## VMoMn₄ intermetallic (F4̄3m, no. 216), Co atom occupying a Mn lattice site, 1-in-16 replacement
PET-OMat-S (machine-learned potential) results
substitution energy: 0.12 eV

## RbSn₂Cl₅ (rubidium tin chloride) (Fmmm, no. 69), Au atom occupying a Sn lattice site, 1-in-8 replacement
r2SCAN-L results
remark: doubtful: it includes the strain energy of another functional's geometry
substitution energy: 2.51 eV

## CsMg₂Cd₂As₃ (cesium magnesium cadmium arsenide) (Pmmm, no. 47), In atom occupying a Cd lattice site, 1-in-8 replacement
DFT-r2SCAN results
remark: doubtful
substitution energy: 0.69 eV

## KInBr₃ (potassium indium bromide) (P3̄, no. 147), Rb atom occupying a K lattice site (9-fold site), 1-in-8 replacement
r2SCAN+D3(BJ)-ATM results
remark: doubtful: it includes the strain energy of another functional's geometry
substitution energy: -0.11 eV

## P₂Se (P2₁/m, no. 11), Sb atom occupying a Se lattice site, 1-in-8 replacement
r2SCAN+rVV10 results
substitution energy: 0.84 eV

## SrRu2GeP (I4mm), Fe substituting for Ru, 1 in 10
optPBE-vdW results
remark: doubtful: it includes the strain energy of another functional's geometry
substitution energy: 0.50 eV

## beta-GaS (P63/mmc), Si substituting for Ga, 1 in 16
r2SCAN+D3(BJ) results
substitution energy: 2.00 eV

## Mg₂AuAg intermetallic (P4/mmm, no. 123), Cu atom occupying a Mg lattice site, 1-in-16 replacement
DFT-PBEsol results
substitution energy: 0.93 eV

## rhombohedral graphite (carbon) (R3̄m, no. 166), substitutional Li, 1-in-64 replacement
TM results
remark: doubtful: it includes the strain energy of another functional's geometry
substitution energy: 6.70 eV

## HfZr₄CN₄ (I4mm, no. 107), S atom occupying a N lattice site (site 2 of 4), 1-in-20 replacement
DFT-r2SCAN results
substitution energy: 2.17 eV

## GeBi₂Te₄ (R3̄m, no. 166), Hg atom occupying a Bi lattice site, 1-in-8 replacement
DFT-HSE06 results
remark: doubtful: it includes the strain energy of another functional's geometry
substitution energy: 0.90 eV

## Fr₄AuBr₃ (francium gold bromide) (Cmmm, no. 65), Zn atom occupying an Au lattice site, 1-in-4 replacement
DFT-HSE06 results
substitution energy: 1.71 eV

## TaNbFe₂B₂ (tantalum niobium iron boride) (Amm2, no. 38), Co atom occupying a Fe lattice site (next to 1 B, 4 Fe, 1 Nb and 4 Ta), 1-in-10 replacement
PET-OMat-S (machine-learned potential) results
substitution energy: 0.03 eV

## La5As4Sb (Immm), Te substituting for As (site 1 of 2), 1 in 12
r2SCAN+SOC results
remark: doubtful: it includes the strain energy of another functional's geometry
substitution energy: -0.63 eV

## cubic yttrium sesquioxide (Ia3̄, no. 206), Ce atom occupying an Y lattice site (site 1 of 2), 1-in-16 replacement
DFT-HSE06 results
remark: doubtful: it includes the strain energy of another functional's geometry
substitution energy: -0.13 eV

## Mg₂Zn₅O₇ (magnesium zinc oxide) (C2/m, no. 12), In atom occupying a Zn lattice site (site 1 of 3), 1-in-15 replacement
DFT-PBEsol results
remark: doubtful
substitution energy: 1.32 eV

## Cs₂HfBrI₅ (I4mm, no. 107), Te atom occupying a Br lattice site, 1-in-4 replacement
PET-OMat-S (machine-learned potential) results
substitution energy: 2.46 eV

## ZrTi₂SnS₈ (zirconium titanium tin sulfide) (P3m1, no. 156), Se atom occupying a S lattice site (site 2 of 8), 1-in-24 replacement
SevenNet-l3i5+D3(BJ) (machine-learned potential) results
substitution energy: 0.54 eV

## In6AlP7 (C2), Si substituting for In (site 3 of 3), 1 in 12
DFT-r2SCAN results
substitution energy: 1.61 eV

## α-diarsenic tritelluride, Sc atom occupying a Te lattice site (site 1 of 3), 1-in-18 replacement
DFT (LDA) results
remark: doubtful: it includes the strain energy of another functional's geometry
substitution energy: -0.72 eV

## Hf₂TaS₄Se₂ (P3̄m1, no. 164), P atom occupying a S lattice site (site 2 of 2), 1-in-16 replacement
TM results
remark: doubtful: it includes the strain energy of another functional's geometry
substitution energy: 2.42 eV

## ScPt₂Si₂ (scandium platinum silicide) (P4/nmm, no. 129), Sn atom occupying a Si lattice site (4-fold site), 1-in-16 replacement
DFT-r2SCAN results
substitution energy: 1.19 eV

## AgCuIn₄ intermetallic (Cccm, no. 66), Pd atom occupying a Cu lattice site, 1-in-6 replacement
DFT-PBEsol results
remark: doubtful
substitution energy: -1.28 eV

## niobium(IV) selenide (P6₃/mmc, no. 194), Sn atom occupying a Nb lattice site (site 2 of 2), 1-in-12 replacement
rev-vdW-DF2 results
substitution energy: 3.40 eV

## HfPtSi (hafnium platinum silicide) (Pnma, no. 62), Bi atom occupying a Si lattice site, 1-in-8 replacement
DFT-r2SCAN results
substitution energy: 3.37 eV

## Cu3Au-type PdCu₃, Sc atom occupying a Pd lattice site, 1-in-8 replacement
DFT-PBEsol results
substitution energy: -0.11 eV

## HfWTi₂C₄ (hafnium tungsten titanium carbide) (R3̄m, no. 166), N atom occupying a C lattice site (next to 3 Hf and 3 Ti), 1-in-16 replacement
PET-OMat-S (machine-learned potential) results
substitution energy: -1.99 eV

## Ga2Se5 (I4/m), Sn substituting for Ga, 1 in 8
DFT-HSE06 results
remark: doubtful: it includes the strain energy of another functional's geometry
substitution energy: 1.68 eV

## Cd₅HgS₆ (cadmium mercury sulfide) (P2, no. 3), Cl atom occupying a S lattice site (next to 4 Cd), 1-in-12 replacement
DFT-PBEsol results
substitution energy: 0.36 eV

## Zr₃Pd₄ intermetallic (R3̄, no. 148), Zn atom occupying a Pd lattice site (site 2 of 3), 1-in-16 replacement
PET-MAD-S 1.6 (machine-learned potential) results
substitution energy: 0.72 eV

## WAlO4 (C2/m), Sc substituting for W, 1 in 6
BEEF-vdW results
remark: doubtful: it includes the strain energy of another functional's geometry
substitution energy: -2.94 eV

## MgHfZn₂ intermetallic (Fm3̄m, no. 225), In atom occupying a Zn lattice site, 1-in-16 replacement
DFT-PBEsol results
substitution energy: 0.54 eV